Simulation summary

amorphous SiO2 with 4.1×10¹⁴ OH/cm², reaction O-H* + CoCp2 → O-Co(C5H5)* + CpH (CoCp2 = bis(cyclopentadienyl)cobalt) at a full inhibitor layer of acetic acid (bound by AcOH + OH* → C2H3O2* + H2O; 3.4 per nm²), surface cell area 1.45 nm² by optB88-vdW//r2SCAN+rVV10 (remark: not checked against measurements; one patch of a glass that a learned potential made; the slab has a lower form) → reaction energy (from the separated reactants to the adsorbed products) 0.35 eV, reaction energy (from the separated reactants to the separated products) 0.71 eV
InGaZnO4 (amorphous, low density, 4.75 g/cm³), O atom (bonded to 1 Ga and 2 Zn; 2.43 Å from the defect) at interstitial H (charge +1; as a hydroxyl; nearest metals Ga at 2.6 Å, In at 2.8 Å, Ga at 2.9 Å, Zn at 3.0 Å and Zn at 3.4 Å) by HSE06 on r2SCAN geometries (remark: such values missed their lab check; a learned potential made the glass) → quadrupole coupling C_Q of ¹⁷O 3.69 MHz